A Sc atom occupying a C lattice site in 4H-SiC [P6<sub>3</sub>mc, #186] (4H polytype, hexagonal (h) C site, charge +3, 2 unpaired electrons, Sc relaxed off the site, like an interstitial beside a vacancy, no free-carrier scattering, 1e20 defects/cm³) was studied in HSE06 (partly with r²SCAN force constants) + T-matrix and Boltzmann transport (remark: the same calculation in r2SCAN missed its lab check on dopants that give free carriers; leaves out scattering by the defect's spin or reorientation; from a small supercell, whose images affect the defect strongly), where its mean phonon-defect scattering rate from the mass change alone (2 THz) equals 0.10 ns⁻¹, its mean phonon-defect scattering rate from the mass change alone (3 THz) equals 0.59 ns⁻¹, its mean phonon-defect scattering rate from the mass change alone (4 THz) equals 2.3 ns⁻¹, its mean phonon-defect scattering rate from the mass change alone (6 THz) equals 22 ns⁻¹, its mean phonon-defect scattering rate from the mass change alone (8 THz) equals 92 ns⁻¹ and its mean phonon-defect scattering rate from the mass change alone (12 THz) equals 35 ns⁻¹.
A Si atom occupying a Hf lattice site paired with a Ti atom occupying a Hf lattice site in Hf1 O2 [Pca2<sub>1</sub>, #29] (in its lowest form at each charge) was studied in DD-r²SCAN (remark: the spin is unsure; not checked against measurements), where its lowest principal value of the elastic dipole (positive if it expands the crystal) (charge -2, Fermi level at the valence band top) equals 1.5 eV, its middle principal value of the elastic dipole (positive if it expands the crystal) (charge -2, Fermi level at the valence band top) equals 5.8 eV and its highest principal value of the elastic dipole (positive if it expands the crystal) (charge -2, Fermi level at the valence band top) equals 9.7 eV.
Within r²SCAN+rVV10, HF-adsorbed a-InGaZnO<sub>4</sub> (3.4 HF/nm², initially bare surface) (1.16 nm² cell) (remark: a rebuilt layer, which a real surface needn't reach; from a provisional projection; one patch of a glass that a learned potential made) is found to have a mean F-Ga ICOHP (added F bonded to 1 Ga) of -6.91 eV and a mean F-Ga bond order ICOBI (added F bonded to 1 Ga) of 0.65.
the Fe_4 cluster on the clean wurtzite ZnO(10-10) surface (lowest form found, unreacted with the surface) was studied in DFT-PBEsol (remark: the same calculation in r2SCAN+rVV10 missed its lab check; rests on an intact structure that is metastable against reacting with the surface; the flat form isn't level), where its energy to detach one atom as an isolated adatom equals 1.57 eV and its energy to split into adsorbed clusters of 2 and 2 atoms equals 1.97 eV.
the reaction SiHCl3* → SiCl3* + H* on Si-terminated PtSi(011) (axes b < a < c) precovered with 3.8 CH2CHCH2 per nm² (1.58 nm² cell) was studied in harmonic transition-state theory on RPBE//rev-vdW-DF2 (remark: the barrier may be too high, as the path starts above the reactants' lowest state; may be too fast, as any rise to the separated fragments isn't counted; the reactant is unbound in this method, so this means little), where its log10 of the forward rate constant in s⁻¹ (200 °C) equals -1.2, its log10 of the forward rate constant in s⁻¹ (300 °C) equals 1.1 and its log10 of the forward rate constant in s⁻¹ (400 °C) equals 2.8.
Within DFT-PBEsol, the band of the antisymmetric Si-O stretch of O bonded to two Si (one mode per cell) at the reacting site after the step O-H* + SiMe3(NC4H8) → O-SiMe2(NC4H8)* + CH4 on α-cristobalite SiO<sub>2</sub>(101) surface with 4.9 single silanol groups per nm² (1.6 nm² cell) (remark: not checked against measurements; the product may have lower forms) is found to have an infrared intensity (per cell, field normal to the surface) of 200 km/mol.
An O atom (bonded to 1 In, 1 Ga and 2 Zn at 1.89 to 2.38 Å) in amorphous InGaZnO_x (In/Ga/Zn molar ratio 2/3/1) (defect-free, quenched sample 5) was studied in LAK on r²SCAN geometries (remark: such values missed their lab check; a learned potential made the glass), where its quadrupole coupling C_Q of ¹⁷O equals 2.42 MHz.
the reaction cyclo[CCHCHCHCH]* → CHCHCHCHC* on Si-terminated hexagonal MoSi2(10-11) was studied in rev-vdW-DF2 (remark: this method missed its lab check), where its activation barrier from the adsorbed reactant equals 1.19 eV.
Si migration by the vacancy mechanism in RuAl [Pm-3m] (starting from Si on Ru's site and a vacancy of Ru, whose lowest pair has Si moved to Al's site) was studied in DFT (r2SCAN) (remark: not checked against measurements; the host rearranges differently round the pair and the lone vacancy), where its solute-vacancy binding energy (positive if they attract) equals 1.26 eV.
An Au atom occupying a B lattice site in B1 N1 [F-43m, #216] was studied in DD-RSH-CAM, where its emission width at 300 K (electron capture at charge 0) equals 0.57 eV.
CH<sub>3</sub>OH adsorbed on Ir(111) already carrying 7.8 CO adsorbates per square nanometre (1.03 nm² cell) was studied in rev-vdW-DF2 (remark: the layer rearranges into a higher form than its reference, and a lower one may exist), where its shortest bond from adsorbate O to surface Ir equals 2.31 Å, its longest C-H bond length within the adsorbate equals 1.10 Å, its C-O bond length within the adsorbate equals 1.45 Å and its O-H bond length within the adsorbate equals 0.98 Å.
Within r²SCAN+rVV10, the ligand transfer Cl* + Sn(acac)2 → acac* + SnCl(acac), which hands acac to a top Cu atom (originally bonded to 4 Cl) on (001)-oriented CuCl<sub>2</sub> surface (1.67 nm² cell) (remark: not checked against measurements; a lower magnetic state may exist) is found to have a reaction energy (from the separated reactants to the separated products, in the surface's lowest form found) of 0.66 eV.
An O atom (neighbours Ga at 1.81 Å (which has 4 O), Zn at 1.99 Å (4 O), In at 2.17 Å (5 O); 2.47 Å from the defect) at an O vacancy (charge +2; the missing O was bonded to 2 In, 1 Ga and 1 Zn; nearest metals Zn at 2.3 Å, In at 2.5 Å, In at 2.7 Å, Ga at 2.9 Å and In at 3.1 Å) in amorphous InGaZnO_x (In/Ga/Zn molar ratio 3/1/1) was studied in r²SCAN with half a core hole (remark: such values missed their lab check; a learned potential made the glass), where its shift of the onset of the O K-edge absorption (relative to the same atom without the defect) equals 0.02 eV and its shift of the centroid of the O K-edge absorption (relative to the same atom without the defect) equals -0.11 eV.
Within HSE06+D3(BJ), an O vacancy near the interface of amorphous Al<sub>2</sub>O<sub>3</sub> on one-layer MoS<sub>2</sub> (2.1 Å into the amorphous Al2O3 from interface 1, at a site bonded to 3 Al, Fermi level at the VBM of monolayer MoS2, against O2 molecules) (remark: one site in one model; a nearby site is lower; a lower state of another sort isn't counted; includes a wider rearrangement of the stack; not converged with the cell's size; an unsure charge correction; a lower structure may be missing; not checked against measurements) is found to have a formation energy (charge +2) of 1.66 eV.
the gas-phase ligand exchange WHCl5 + AlH3 → WH2Cl4 + AlH2Cl was studied in ωB97X-D3(BJ), where its reaction entropy at 298 K and 1 bar equals 14.4 J/(mol K) and its zero-point contribution to the reaction enthalpy equals 6.0 kJ/mol.
A surface Ge atom (bonded to 3 Ge, and to C of the adsorbate; 0.4 Å below the adsorbate-free surface's top heavy atom; one of 2 alike) beside the adsorbed product of the step AlMe2* → AlMe* + Me* (earlier: AlMe3 monomer dissociates at its bond to Me) on bare Ge(100) in the p(2×2) buckled-dimer reconstruction (coverage 0.78 per nm²) was studied in r²SCAN on r²SCAN+rVV10 geometries (remark: the product may have lower forms), where its Bader charge of Ge (ground state) equals 0.40 e, its Bader charge of Ge (with the core hole, counting its charge) equals 0.07 e and its range of the initial-state Ge 3d5/2 shifts over the like atoms (highest less lowest) equals 0.14 eV.
An O atom (neighbours Ga at 1.87 Å (which has 4 O), Zn at 1.94 Å (4 O), Zn at 2.02 Å (4 O), Zn at 2.06 Å (4 O)) in amorphous gallium-zinc oxide (1:2 Ga:Zn) (defect-free, quenched sample 6) was studied in DFT (r2SCAN) (remark: not checked against measurements; a learned potential made the glass), where its initial-state O 1s binding-energy shift (relative to its element's mean in the defect-free film) equals 0.48 eV.
A Si atom occupying an In lattice site in cubic InP [F-43m, #216] (charge +1, Td symmetry, local vibrational mode: the highest of 2 found about its light atoms, 3-fold degenerate) was studied in DFT (r2SCAN) (remark: further local modes may be missing), where its harmonic wavenumber equals 412 cm-1, its harmonic wavenumber (64-site cell, one k-point) equals 410 cm-1 and its harmonic wavenumber (³⁰Si in place of ²⁸Si at the defect's Si) equals 404 cm-1.
An O atom (bonded to 1 Ga and 3 Zn; 3.25 Å from the defect) at an O vacancy holding one H (charge +1; as H on metal; the missing O was bonded to 2 Ga and 1 Zn; nearest metals Zn at 1.9 Å, Ga at 2.0 Å, Ga at 3.1 Å, Zn at 3.3 Å and Zn at 3.5 Å) in amorphous gallium-zinc oxide (1:1 Ga:Zn) was studied in LAK on r²SCAN geometries (remark: such values missed their lab check; a learned potential made the glass), where its quadrupole coupling C_Q of ¹⁷O equals 2.45 MHz.
a free-standing (101) slab of tetragonal (P42/nmc) Hf<sub>0.5</sub>Zr<sub>0.5</sub>O<sub>2</sub> with 6 cation layers (indexed on a 3.6 × 3.6 × 5.2 Å cell, Hf and Zr in alternate planes, bare, doped with 2 Ga for Hf and 1 O vacancy per 45 Å² cell, dopants in the outermost cation layer) was studied in r²SCAN+rVV10 (remark: not checked against measurements; the doped film is only metastable; the k-mesh can miss a band edge), where its ionisation energy (face near the dopants) equals 7.15 eV, its ionisation energy (far face) equals 7.14 eV, its electron affinity (face near the dopants) equals 3.29 eV, its electron affinity (far face) equals 3.28 eV and its calculated band gap (counting any surface states) equals 3.9 eV.
A Hf atom occupying an Al lattice site in theta-Al<sub>2</sub>O<sub>3</sub> (charge 0, spin 1/2, on the Al site with 6 O at a mean 1.93 Å, about Cs symmetry, nucleus: Al with 6 O at 1.81 to 1.99 Å, 3.05 Å from the atom with the most spin, mean of 2 alike) was studied in DD-PBE0 on HSE06 geometries, where its quadrupole coupling eQVzz/h of ²⁷Al equals -5.01 MHz and its net spin on the atom (in its Voronoi cell) equals 0.010 electrons.
Within hybrid DFT (HSE06), a Li atom occupying a Ba lattice site in tetragonal perovskite BaTiO<sub>3</sub> (remark: the perfect host is probably unstable at 0 K) is found to have a distance from the Li atom to its nearest neighbour, O (charge +1) of 1.96 Å, a displacement of the Li atom from the lattice site (charge +1) of 0.89 Å, a distance from the Li atom to its nearest neighbour, O (charge -1) of 2.06 Å and a displacement of the Li atom from the lattice site (charge -1) of 1.15 Å.
Within DFT (LDA), wurtzite-structure Zn<sub>0.67</sub>Mg<sub>0.33</sub>O with 16.7% of its cation sites occupied by Ca (stress-free, one quasi-random Zn24Mg16Ca8O48 cell) (remark: the same calculation in HSE06 missed its lab check) is found to have a calculated band gap (counting any defect levels) of 2.0 eV.
1L H-MoTe<sub>2</sub> on polar 1L CuGaP<sub>2</sub>Se<sub>6</sub> (√3×√3 on 1×1 cells, rotated by 30°, the polar layer strained to fit, the polar layer's dipole away from H-MoTe2, which lies on its side without the Cu) was studied in r²SCAN+rVV10 (remark: not checked against measurements; the polarity is only the starting one, as the polar layer doesn't keep both), where its valence band offset (H-MoTe2's edge minus the polar layer's) equals 0.005 eV, its valence band edge of H-MoTe2 relative to the vacuum below the polar layer equals -5.013 eV, its conduction band offset (H-MoTe2's edge minus the polar layer's) equals 0.312 eV and its conduction band edge of H-MoTe2 relative to the vacuum below the polar layer equals -3.818 eV.